We ran r²SCAN+rVV10 on tetragonal BaScSb (I4/mmm, no. 139) and found that its nearest neighbours (Sc–Sb) is 3.08 Å and its nearest neighbours (Ba–Sb) is 3.51 Å.

We ran r²SCAN+U on rhombohedral NaCr(CO$_{3}$)$_{2}$ (R$\bar{3}$, no. 148) and found that its nearest neighbours (C–O) is 1.28 Å, its nearest neighbours (Cr–O) is 1.99 Å and its nearest neighbours (Na–O) is 2.38 Å.